First-principles data

HgPtAsO6 (P-31c) | DFT (r2SCAN) | saturation magnetic polarisation J$_{s}$ 0.11 T | spin polarization ratio at the Fermi level -39 %
CaLa3Ni (C2/m) | DFT (r2SCAN) | saturation magnetic polarisation J$_{s}$ 0.011 T | spin polarization ratio at the Fermi level -4 %
Fe$_{3}$Mn$_{7}$ (P2$_{1}$) | DFT (r2SCAN) | saturation magnetic polarisation J$_{s}$ 0.91 T | spin polarization ratio at the Fermi level -17 %
Fe5Co3 (C2/m) | DFT (r2SCAN) | saturation magnetic polarisation J$_{s}$ 2.47 T | spin polarization ratio at the Fermi level -27 %